At the r2SCAN meta-GGA level, Bi3HfNbO9 [P21] shows a spontaneous polarisation of 54.6 μC cm⁻², an upper-bound estimate of the polarization reversal barrier Eb of 30.6 meV atom⁻¹, a polar well depth ΔE per atom (upper bound) of 30.6 meV atom⁻¹, an upper limit of the intrinsic coercive field of 9.7 MV/cm and an energy of the nonpolar reference structure relative to the polar phase of 30.6 meV atom⁻¹. At the r2SCAN meta-GGA level, monoclinic bismuth scandate shows a spontaneous polarisation of 0.0 μC cm⁻². At the r2SCAN meta-GGA level, BiAlO3 [R3m] shows a spontaneous polarisation of 104 μC cm⁻², an upper-bound estimate of the polarization reversal barrier Eb of 70.5 meV atom⁻¹, a polar well depth ΔE per atom (upper bound) of 70.5 meV atom⁻¹, an upper limit of the intrinsic coercive field of 15.1 MV/cm and an energy of the nonpolar reference structure relative to the polar phase of 70.5 meV atom⁻¹. According to r²SCAN+rVV10, Ba2SmInSe5 [Cmc21] (remark: 4f levels left out) has a spontaneous polarisation of 27.2 μC cm⁻², an upper-bound estimate of the polarization reversal barrier Eb of 148 meV atom⁻¹, a polar well depth ΔE per atom (upper bound) of 148 meV atom⁻¹, an upper limit of the intrinsic coercive field of 68.4 MV/cm and an energy of the nonpolar reference structure relative to the polar phase of 148 meV atom⁻¹. According to r²SCAN+rVV10, wurtzite CdSe [P63mc] has a spontaneous polarisation of 48.9 μC cm⁻², an upper-bound estimate of the polarization reversal barrier Eb of 87.4 meV atom⁻¹, a polar well depth ΔE per atom (upper bound) of 87.4 meV atom⁻¹, an upper limit of the intrinsic coercive field of 25.0 MV/cm and an energy of the nonpolar reference structure relative to the polar phase of 87.4 meV atom⁻¹. At the r²SCAN+U level, Zn(VO)2(PO4)2 [Fdd2] shows a spontaneous polarisation of 20.5 μC cm⁻² and an upper-bound estimate of the polarization reversal barrier Eb of 8.7 meV atom⁻¹. At the r2SCAN meta-GGA level, Pb4Zr3TiO12 [Pm] shows a spontaneous polarisation of 78.9 μC cm⁻², an upper-bound estimate of the polarization reversal barrier Eb of 43.7 meV atom⁻¹, a polar well depth ΔE per atom (upper bound) of 43.7 meV atom⁻¹, an upper limit of the intrinsic coercive field of 9.6 MV/cm and an energy of the nonpolar reference structure relative to the polar phase of 43.7 meV atom⁻¹. At the r2SCAN meta-GGA level, SrNb2V2O11 [Cm] shows a spontaneous polarisation of 6.6 μC cm⁻², an upper-bound estimate of the polarization reversal barrier Eb of 6.6 meV atom⁻¹, a polar well depth ΔE per atom (upper bound) of 6.6 meV atom⁻¹, an upper limit of the intrinsic coercive field of 16.6 MV/cm and an energy of the nonpolar reference structure relative to the polar phase of 6.6 meV atom⁻¹. According to r2SCAN meta-GGA, Sr2CaWO6 [Pmmn] has a spontaneous polarisation of 0.0 μC cm⁻². According to r2SCAN meta-GGA, BaNbO2N [P4mm] has a spontaneous polarisation of 93.9 μC cm⁻², an upper-bound estimate of the polarization reversal barrier Eb of 63.0 meV atom⁻¹, a polar well depth ΔE per atom (upper bound) of 63.0 meV atom⁻¹, an upper limit of the intrinsic coercive field of 12.3 MV/cm and an energy of the nonpolar reference structure relative to the polar phase of 63.0 meV atom⁻¹. At the r²SCAN+rVV10 level, HgCdS2 [Pmn21] shows a spontaneous polarisation of 52.7 μC cm⁻², an upper-bound estimate of the polarization reversal barrier Eb of 83.0 meV atom⁻¹, a polar well depth ΔE per atom (upper bound) of 83.0 meV atom⁻¹, an upper limit of the intrinsic coercive field of 18.2 MV/cm and an energy of the nonpolar reference structure relative to the polar phase of 83.0 meV atom⁻¹. According to r2SCAN meta-GGA, Bi2Cu5B4O14 [P-1] has a spontaneous polarisation of 0.0 μC cm⁻².